Simulation summary

At the DFT-PBEsol level, ScTiAg2 (space group No. 51) (on the lattice of ScTiPt2) shows a density of states within about 0.2 eV of the Fermi level of 0.970 states/eV per atom.
According to mBEEF, Li5AgCu4 (space group Cmmm) (-0.75% uniaxial strain along [100]) has a density of states within about 0.2 eV of the Fermi level of 0.299 states/eV per atom.